First-principles data

Crystal, Symmetry, Case, Theory, Mean nearest-neighbour distance [angstrom], Distance between the top and bottom atomic planes of the slab [angstrom], Minimum distance between any two atoms [angstrom]
ordered PdGe₀.₅Si₀.₅(100) surface, Pmn2₁, 5.2 Å film, DFT-PBEsol, 2.409, 3.396, 2.369
ordered PbS₀.₅Se₀.₅(100) surface, P4/nmm, 8.6 Å film, DFT-PBEsol, 2.781, 6.437, 2.726
orthorhombic InS(010) surface, -, 10.7 Å film, DFT-PBEsol, 2.575, 7.996, 2.534
Cu3Au-type MnNi₃(111) surface, -, 4.0 Å film, DFT-PBEsol, 2.416, 2.223, 2.394